TiP-type HfAs in P63/mmc
functional: DFT-PBEsol
phonon-limited resistivity at 300 K along the best direction: 27.54 μΩ cm
ratio of the highest to the lowest resistivity by direction: 1.54
phonon-limited resistivity at 77 K by Ziman's formula: 5.44 μΩ cm
rise of the phonon-limited resistivity with temperature at 300 K: 0.36 % per K
Drude lifetime of the electrons at 300 K: 17.8 fs
plasma energy in PBEsol: 2.96 eV

Li3PtH3 in P4/mmm
functional: DFT-PBEsol
phonon-limited resistivity at 300 K along the best direction: 7.05 μΩ cm
ratio of the highest to the lowest resistivity by direction: 24.63
phonon-limited resistivity at 77 K by Ziman's formula: 1.28 μΩ cm
rise of the phonon-limited resistivity with temperature at 300 K: 0.487 % per K
Drude lifetime of the electrons at 300 K: 37.2 fs
plasma energy in PBEsol: 3.56 eV

Sc2PbC in P63/mmc
functional: DFT-r2SCAN
phonon-limited resistivity at 300 K along the best direction: 18.01 μΩ cm
ratio of the highest to the lowest resistivity by direction: 11.40
phonon-limited resistivity at 77 K by Ziman's formula in r2SCAN: 4.82 μΩ cm
rise of the phonon-limited resistivity with temperature at 300 K in r2SCAN: 0.37 % per K
Drude lifetime of the electrons at 300 K in r2SCAN: 9.0 fs
plasma energy in r2SCAN: 4.60 eV

BaCuGe in P63/mmc
functional: DFT-r2SCAN
phonon-limited resistivity at 300 K along the best direction: 22.49 μΩ cm
ratio of the highest to the lowest resistivity by direction: 5.02
phonon-limited resistivity at 77 K by Ziman's formula in r2SCAN: 5.88 μΩ cm
rise of the phonon-limited resistivity with temperature at 300 K in r2SCAN: 0.349 % per K
Drude lifetime of the electrons at 300 K in r2SCAN: 8.2 fs
plasma energy in r2SCAN: 4.41 eV

SrAg in Cmcm
functional: DFT-PBEsol
phonon-limited resistivity at 300 K along the best direction: 8.03 μΩ cm
ratio of the highest to the lowest resistivity by direction: 2.01
phonon-limited resistivity at 77 K by Ziman's formula: 2.45 μΩ cm
rise of the phonon-limited resistivity with temperature at 300 K: 0.34 % per K
Drude lifetime of the electrons at 300 K: 21.5 fs
plasma energy in PBEsol: 4.46 eV

Hf2InB in P63/mmc
functional: DFT-r2SCAN
phonon-limited resistivity at 300 K along the best direction: 20.28 μΩ cm

Hf2CP in P63/mmc
functional: DFT-PBEsol
phonon-limited resistivity at 300 K along the best direction: 20.06 μΩ cm
ratio of the highest to the lowest resistivity by direction: 3.23
phonon-limited resistivity at 77 K by Ziman's formula: 2.94 μΩ cm
rise of the phonon-limited resistivity with temperature at 300 K: 0.42 % per K
Drude lifetime of the electrons at 300 K: 9.2 fs
plasma energy in PBEsol: 4.51 eV

NiCuSb2 in P-3m1
functional: DFT-r2SCAN
phonon-limited resistivity at 300 K along the best direction: 7.96 μΩ cm
ratio of the highest to the lowest resistivity by direction: 1.71
phonon-limited resistivity at 77 K by Ziman's formula in r2SCAN: 1.69 μΩ cm
rise of the phonon-limited resistivity with temperature at 300 K in r2SCAN: 0.35 % per K
Drude lifetime of the electrons at 300 K in r2SCAN: 13.6 fs
plasma energy in r2SCAN: 6.23 eV

Zr2PbH in I4/mcm
functional: DFT-PBEsol
phonon-limited resistivity at 300 K along the best direction: 28.34 μΩ cm
ratio of the highest to the lowest resistivity by direction: 3.22
phonon-limited resistivity at 77 K by Ziman's formula: 9.51 μΩ cm
rise of the phonon-limited resistivity with temperature at 300 K: 0.36 % per K
Drude lifetime of the electrons at 300 K: 8.2 fs
plasma energy in PBEsol: 3.38 eV

CsSc3Bi2Te2 in P3m1
functional: DFT-PBEsol
phonon-limited resistivity at 300 K along the best direction: 38.85 μΩ cm
ratio of the highest to the lowest resistivity by direction: 8.20
phonon-limited resistivity at 77 K by Ziman's formula: 9.34 μΩ cm
rise of the phonon-limited resistivity with temperature at 300 K: 0.36 % per K
Drude lifetime of the electrons at 300 K: 26.8 fs
plasma energy in PBEsol: 1.82 eV

CaCo2Si2 in I4/mmm
functional: DFT-PBEsol
phonon-limited resistivity at 300 K along the best direction: 8.68 μΩ cm
ratio of the highest to the lowest resistivity by direction: 1.63
phonon-limited resistivity at 77 K by Ziman's formula: 1.11 μΩ cm
rise of the phonon-limited resistivity with temperature at 300 K: 0.40 % per K
Drude lifetime of the electrons at 300 K: 25.0 fs
plasma energy in PBEsol: 4.09 eV

MoPt2-type VPt2
functional: DFT-PBEsol
phonon-limited resistivity at 300 K along the best direction: 7.61 μΩ cm
ratio of the highest to the lowest resistivity by direction: 4.49
resistivity at 300 K of a square wire 8 nm wide: 11.5 μΩ cm

NaCl-type ScSb
functional: DFT-PBEsol
phonon-limited resistivity at 300 K along the best direction: 15.21 μΩ cm
ratio of the highest to the lowest resistivity by direction: 1.00
phonon-limited resistivity at 77 K by Ziman's formula: 2.08 μΩ cm
rise of the phonon-limited resistivity with temperature at 300 K: 0.37 % per K
Drude lifetime of the electrons at 300 K: 34.5 fs
plasma energy in PBEsol: 3.05 eV

NbSiAs in P4/nmm
functional: DFT-PBEsol
phonon-limited resistivity at 300 K along the best direction: 35.07 μΩ cm
ratio of the highest to the lowest resistivity by direction: 1.38
phonon-limited resistivity at 77 K by Ziman's formula: 4.94 μΩ cm
rise of the phonon-limited resistivity with temperature at 300 K: 0.38 % per K
Drude lifetime of the electrons at 300 K: 27.8 fs
plasma energy in PBEsol: 2.13 eV

LaNiAs in P-6m2
functional: DFT-r2SCAN
phonon-limited resistivity at 300 K along the best direction: 49.35 μΩ cm
ratio of the highest to the lowest resistivity by direction: 1.90
phonon-limited resistivity at 77 K by Ziman's formula in r2SCAN: 10.45 μΩ cm
rise of the phonon-limited resistivity with temperature at 300 K in r2SCAN: 0.35 % per K
Drude lifetime of the electrons at 300 K in r2SCAN: 15.3 fs
plasma energy in r2SCAN: 2.34 eV

ScPtZn in Cmcm
functional: DFT-r2SCAN
phonon-limited resistivity at 300 K along the best direction: 9.08 μΩ cm
ratio of the highest to the lowest resistivity by direction: 2.66
phonon-limited resistivity at 77 K by Ziman's formula in r2SCAN: 2.47 μΩ cm
rise of the phonon-limited resistivity with temperature at 300 K in r2SCAN: 0.359 % per K
Drude lifetime of the electrons at 300 K in r2SCAN: 13.6 fs
plasma energy in r2SCAN: 4.96 eV